{"formula": "potassium yttrium tungstate(2 2 -1) surface", "sg": "C2/c, No. 15", "case": "terminated by a half-occupied layer of O over O, KWO, a half-occupied layer of O and YO, from the bulk band edges", "xc": "HSE06", "ionization potential (IP) [eV]": 8.70}
{"formula": "Ti2Ge3Si", "sg": "Pmma, No. 51", "case": "dilute-limit Pd incorporation", "xc": "r2SCAN", "remark": "it replaces Si", "solution energy E_sol at solute saturation [eV]": -0.05, "change in volume on solute incorporation [Å³ per solute atom]": 0.6}
{"formula": "Magnéli phase V9O17(0 0 1) surface", "case": "terminated by O over V2O, O and O", "xc": "r2SCAN", "γ_surf [J/m2]": 1.22}
{"formula": "LaPO4", "sg": "P21/c", "case": "(010) surface, ending in O over O and LaPO, from the bulk band edges", "xc": "r2SCAN", "ionization potential (IP) [eV]": 7.33}